DFT results

Cu₂MgSe₂ in R3̄m by r²SCAN → vibrational free energy (50 K) 25 meV/atom, vibrational free energy (100 K) 20 meV/atom, vibrational free energy (200 K) -3 meV/atom, vibrational free energy (298 K) -38 meV/atom, vibrational free energy (600 K) -187 meV/atom, vibrational free energy (1000 K) -444 meV/atom
KSbO₂ in C2/c, hole-type charge carriers by r²SCAN + SOC → Seebeck coefficient at 900 K (doping 1e+18 per cm³) 793 μV/K, Seebeck coefficient at 900 K (doping 1e+19 per cm³) 595 μV/K, Seebeck coefficient at 900 K (doping 1e+20 per cm³) 396 μV/K, Seebeck coefficient at 900 K (doping 1e+21 per cm³) 200 μV/K
aluminium monoselenide (AlSe) in P6̄m2 by r²SCAN+rVV10 and r²SCAN → electron Frohlich coupling 0.595, electron polaron binding 25 meV, electron polaron mass 0.80 m_e, hole Frohlich coupling 0.695, hole polaron binding 30 meV, hole polaron mass 0.68 m_e
Ca₆Ge₂NF in Fm3̄m by HSE06 + SOC → undoped carriers of each sign (300 K) 1.5e+13 per cm³, undoped carriers of each sign (600 K) 3.2e+16 per cm³, undoped carriers of each sign (900 K) 6e+17 per cm³
Sb2Te3 in P-3m1, electrons by r²SCAN + SOC (remark: The undoped crystal's own electrons and holes change the coefficient by 10 μV/K or more up to 10¹⁸ per cm³ at 300 K, up to 10¹⁹ at 600 K and up to 10²⁰ at 900 K, and the second set's often at heavier doping and lower temperature too. Those values hang on the gap, and on giving electrons and holes the same relaxation time. r2SCAN usually makes a gap too narrow. HSE06 gives these bands a gap of 0.16 eV) → Seebeck coefficient at 600 K (doping 1e+18 per cm³) -32 μV/K, Seebeck coefficient at 600 K (doping 1e+19 per cm³) -174 μV/K, Seebeck coefficient at 600 K (doping 1e+20 per cm³) -120 μV/K, Seebeck coefficient at 600 K (doping 1e+21 per cm³) -98 μV/K
Ca₂VO₃ in Immm, at T = 600 K by r²SCAN+U → frequency below which heat is carried in 100 nm grains (50%) 144 cm-1, frequency below which heat is carried in 100 nm grains (90%) 294 cm-1
Ba2GeP2 in P21/c, at 300 K by r²SCAN+rVV10 → median free path (heat carriers) 40 nm, median speed (heat carriers) 2.2 km/s, median lifetime (heat carriers) 17 ps
lithium formate monohydrate (CH₃LiO₃) in Pna2₁ by r²SCAN and r²SCAN+rVV10 (remark: signs depend on the cell's orientation) → electrons' part of the Pockels coefficient (r13) -0.51 pm/V, electrons' part of the Pockels coefficient (r42) -0.27 pm/V, electrons' part of the Pockels coefficient (r33) 0.69 pm/V, electrons' part of the Pockels coefficient (r51) -0.49 pm/V, electrons' part of the Pockels coefficient (r23) -0.33 pm/V
BaPdS₂ in Cmcm, at T = 300 K by r²SCAN+rVV10 → cubic forces at classical thermal displacements percent of harmonic 21, four phonon percent of heat carrying phonons scattering 18, tunnelling percent of conductivity 5
K₃Sn(HF₂)F₆ in C2/c by r²SCAN (remark: has imaginary modes) → most imaginary phonon frequency -27 cm-1, highest phonon frequency 1698 cm-1, highest longitudinal phonon frequency at gamma 1698 cm-1
BaTbAgS3 in C2/m by HSE06 → electronic permittivity 5.76, refractive index 2.40, birefringence 0.028, reflectance below the gap 0.169, electronic polarisability 21.5 Å³ per formula unit
Ca₆Sn₂Ge in P6̄2m, at T = 300 K by r²SCAN → lattice thermal conductivity (a) 1.3 W/(m K), lattice thermal conductivity (b) 1.3 W/(m K), lattice thermal conductivity (c) 1.5 W/(m K)
tungsten aluminium boride MAB phase by PBEsol + SOC → superconducting temperature at other mu star (0.10) 0.00 K, superconducting temperature at other mu star (0.16) 0.00 K
CaAl2Si2-type BaCd2As2 in P-3m1, holes by r²SCAN + SOC (remark: The undoped crystal's own electrons and holes change the coefficient by 10 μV/K or more up to 10¹⁹ per cm³ at 900 K, and the second set's often at heavier doping and lower temperature too. Those values hang on the gap, and on giving electrons and holes the same relaxation time. r2SCAN usually makes a gap too narrow. HSE06 gives these bands a gap of 0.88 eV) → Seebeck coefficient at 300 K (doping 1e+18 per cm³) 374 μV/K, Seebeck coefficient at 300 K (doping 1e+19 per cm³) 210 μV/K, Seebeck coefficient at 300 K (doping 1e+20 per cm³) 94 μV/K, Seebeck coefficient at 300 K (doping 1e+21 per cm³) 40 μV/K
Al2(HPO3)3 in P63/m by r²SCAN → rms displacement along one axis at 298 K (Al) 0.085 Å, rms displacement along one axis at 298 K (H) 0.157 Å, rms displacement along one axis at 298 K (P) 0.079 Å, rms displacement along one axis at 298 K (O) 0.102 Å
CaSb₂F₁₂ in P1̄ by HSE06 → electronic permittivity 2.01, refractive index 1.42, birefringence 0.004, reflectance below the gap 0.030, electronic polarisability 12.8 Å³ per formula unit